Simulation summary

gaseous HfCp2(NH2)2, name: diamidobis(cyclopentadienyl)hafnium / ωB97X-D3(BJ) / angle N-Hf-N 105 °